Calculated properties

Within r2SCAN with HSE06 band edges, arsenopyrite-type RhSb2 (remark: only lower bounds) is found to have a p type limit above valence band of -0.78 eV and a n type limit below conduction band of -1.24 eV. Within DFT-r2SCAN, the Mg2CaAs2 (10-12) surface (space group P-3m1) (outermost layer a half-occupied layer of Ca, subsurface Mg) is found to have an outer atoms move out from slab middle (Ca) of -0.23 Å. Within DFT-r2SCAN, the La5Si3 (112) surface (space group I4/mcm) (outermost layer a half-occupied layer of La, subsurface La) is found to have a surface energy of 0.9 J/m2. the VSe (11-20) surface (space group P63/mmc) (outermost layer Se, subsurface V) was studied in DFT-r2SCAN, where its outer atoms move out from slab middle (Se) equals 0.11 Å.